{"compound": "MoCo5", "space_group": "Cmmm, orthorhombic", "method": "BLYP", "total magnetic moment per atom [Bohr magnetons per atom]": 0.61}
{"compound": "Sc2TiZn3", "space_group": "Cmmm, orthorhombic", "method": "r²SCAN", "total magnetic moment per atom [Bohr magnetons per atom]": 0.19}
{"compound": "Ca2VO3", "space_group": "Immm, orthorhombic", "system": "[010] axis strained by +1.6%, remaining dimensions unchanged", "method": "HLE16", "total magnetic moment per atom [Bohr magnetons per atom]": 0.00}
{"compound": "Ti2Ag5Au", "space_group": "Cmmm, orthorhombic", "method": "HSE06", "total magnetic moment per atom [Bohr magnetons per atom]": 0.40}
{"compound": "NiPd2Zn", "space_group": "Fm-3m", "method": "PBEsol", "total magnetic moment per atom [Bohr magnetons per atom]": 0.13}
{"compound": "Fe8B3C", "space_group": "P422, tetragonal", "method": "PBEsol+SOC", "total magnetic moment per atom [Bohr magnetons per atom]": 1.22}
{"compound": "SrCo2Ge2", "space_group": "I4/mmm, tetragonal", "system": "same cell size and shape as SrRu2Ge2", "method": "r²SCAN", "total magnetic moment per atom [Bohr magnetons per atom]": 0.32}
{"compound": "Sc4RhIn", "space_group": "P4/mmm, tetragonal", "system": "same cell size and shape as Hf4RhIn", "method": "r²SCAN", "total magnetic moment per atom [Bohr magnetons per atom]": 0.42}
{"compound": "Pt2Pd2Co3Ni", "space_group": "C2/m, monoclinic", "method": "r²SCAN", "total magnetic moment per atom [Bohr magnetons per atom]": 1.09}
{"compound": "MnSi4", "space_group": "Im-3m", "method": "PBEsol", "total magnetic moment per atom [Bohr magnetons per atom]": 0.20}
{"compound": "CoNi2Cu", "space_group": "P4/mmm, tetragonal", "system": "same cell size and shape as CoPt2Cu", "method": "PBEsol", "total magnetic moment per atom [Bohr magnetons per atom]": 0.77}
{"compound": "TaTiNi2Ge4", "space_group": "P4mm, tetragonal", "system": "at p = 10 GPa", "method": "r²SCAN", "total magnetic moment per atom [Bohr magnetons per atom]": 0.17}
{"compound": "V2Zn5Fe", "space_group": "C222, orthorhombic", "method": "PBEsol", "remark": "doubtful: two programs disagree under PBEsol", "total magnetic moment per atom [Bohr magnetons per atom]": 0.11}
{"compound": "TiW2Co", "space_group": "Imm2, orthorhombic", "method": "HSEsol", "total magnetic moment per atom [Bohr magnetons per atom]": 0.42}
{"compound": "FeNi5", "space_group": "P-62m, hexagonal", "method": "LDA (VWN)", "total magnetic moment per atom [Bohr magnetons per atom]": 0.95}
{"compound": "HfTi3Zn2", "space_group": "P-3m1, trigonal", "method": "LDA", "remark": "doubtful", "total magnetic moment per atom [Bohr magnetons per atom]": 0.00}
{"compound": "NiCu", "space_group": "Amm2, orthorhombic", "method": "HSE06", "total magnetic moment per atom [Bohr magnetons per atom]": 0.45}
{"compound": "BaIrPdO6", "space_group": "P312, trigonal", "system": "biaxially strained by -2.4% in the (0001) plane", "method": "HSE06", "total magnetic moment per atom [Bohr magnetons per atom]": 0.33}
{"compound": "RhNi2Ag3", "space_group": "P4/mmm, tetragonal", "system": "same cell size and shape as RhNi2Zn3", "method": "PBEsol", "total magnetic moment per atom [Bohr magnetons per atom]": 0.20}
{"compound": "VRuAgZn", "space_group": "F-43m, cubic", "system": "same cell size and shape as VRuRhZn", "method": "HSEsol", "total magnetic moment per atom [Bohr magnetons per atom]": 0.48}
{"compound": "L12-ordered Ni3Co", "system": "biaxially strained by +0.8% in the (001) plane", "experiment": "unstrained Co0.25Ni0.75 (alloy, fcc, Fm-3m): saturation moment per atom = 0.876 μB (298 K)", "method": "SOGGA", "total magnetic moment per atom [Bohr magnetons per atom]": 0.90}
{"compound": "stannite-type CuMn2InSe4", "space_group": "I-42m, tetragonal", "method": "PBEsol", "total magnetic moment per atom [Bohr magnetons per atom]": 0.00}
{"compound": "MnCo3Ga4", "space_group": "P4/mmm, tetragonal", "method": "PBEsol", "total magnetic moment per atom [Bohr magnetons per atom]": 0.29}
{"compound": "CrO", "space_group": "P42/mmc, tetragonal", "method": "HSE06", "remark": "not the ground state", "total magnetic moment per atom [Bohr magnetons per atom]": 2.00}
{"compound": "Ba3Ti2Te6", "space_group": "I4/mmm, tetragonal", "method": "PBEsol", "total magnetic moment per atom [Bohr magnetons per atom]": 0.13}
{"compound": "ZrVO4", "space_group": "Pc, monoclinic", "method": "TASK", "total magnetic moment per atom [Bohr magnetons per atom]": 0.17}
{"compound": "Hf3VO8", "space_group": "Immm, orthorhombic", "method": "HSE06", "total magnetic moment per atom [Bohr magnetons per atom]": 0.08}
{"compound": "MnO", "space_group": "P63mc, hexagonal", "system": "same cell size and shape as CdO", "method": "SCAN+rVV10", "total magnetic moment per atom [Bohr magnetons per atom]": 2.50}
{"compound": "CaMnF6", "space_group": "R-3", "system": "-4.5% uniaxial strain along [0001], other dimensions held", "method": "HSE06", "total magnetic moment per atom [Bohr magnetons per atom]": 0.38}
{"compound": "GdAuF6", "space_group": "R-3, rhombohedral", "method": "PBEsol", "remark": "doubtful", "total magnetic moment per atom [Bohr magnetons per atom]": 0.62}
{"compound": "VPbO2", "space_group": "R-3m, rhombohedral", "method": "MS-B86bl", "total magnetic moment per atom [Bohr magnetons per atom]": 0.46}
{"compound": "CoNiMn2", "space_group": "P4/mmm, tetragonal", "method": "vdW-DF-cx", "total magnetic moment per atom [Bohr magnetons per atom]": 2.19}